Formula & Space group & Case & Theory & Remark & Result \\
\hline
ordered Ta$_{0.75}$Nb$_{0.25}$W & Pmmm & Sc on the Nb site (ScNb), substituted fraction x = 1/4 & r²SCAN & - & N(E) within ~0.4 eV of E$_F$ 0.796 states/eV per atom \\
Mn3Cr3Fe5Si5 & R3m & - & TM & doubtful: the average over energy may be far from the value at the Fermi level itself, and can even change the other way & N(E) within ~0.4 eV of E$_F$ 0.599 states/eV per atom \\
MgCu2In & P63/mmc & - & GGA-PBEsol & - & lowest ω$_{opt}$(Γ) (< 0 if imaginary) 66.34 1/cm \\
TiZr$_3$Hf$_3$N$_8$ & R$\bar{3}$m & neutral Ti on the Hf site (TiHf), 30-atom supercell & r²SCAN & - & N(E) within ~0.4 eV of E$_F$ 0.251 states/eV per atom \\
NaSeAsS & Cc & - & r²SCAN & - & a 12.99 Å; b lattice parameter 5.788 Å; length of lattice vector c 5.761 Å \\
Al$_5$NiTi & R3m & Zr on the Ti site (ZrTi), substituted fraction x = 1/4 & HSE & - & N(E) within ~0.4 eV of E$_F$ 0.386 states/eV per atom \\
Cu$_2$ScSi$_2$ & I4/mmm & Zr on the Sc site (ZrSc), substituted fraction x = 1/5 & SG4 & - & N(E) within ~0.4 eV of E$_F$ 0.243 states/eV per atom \\
K2ScBiTe4 & P2/m & Se substituting for Te (next to 2 Bi, 3 K and 1 Sc), 1 in 16 & LDA & - & calculated largest E$_g$ near the Fermi energy 1.434 eV; calculated E$_{gap}$ (HOMO-LUMO) 1.434 eV \\
BiSr$_3$O$_6$ & R$\bar{3}$ & Sb on the Bi site (SbBi) (site 2 of 2), substituted fraction x = 1/4 & PET-OMat-S (machine-learned potential) & - & energy of substitution -2.4 eV \\
Hg$_4$Cd$_2$S$_3$Se$_3$ & Cm & - & HSE & - & calculated largest E$_g$ near the Fermi energy 0.568 eV; calculated E$_{gap}$ (HOMO-LUMO) 0.568 eV \\
Ag2B2SSe3 & C2 & (100) surface, 13.5 Å film & vdW-DF-cx & doubtful: it includes the strain energy of another functional's geometry & specific surface energy 0.7 J m-2 \\
Hf4InGa & P4/mcc & neutral In-on-Ga antisite, 24-atom cell & r²SCAN & - & average outward movement of the atoms coordinating the defect site 0.065 Å; maximum displacement of a host atom from its unrelaxed position 0.080 Å \\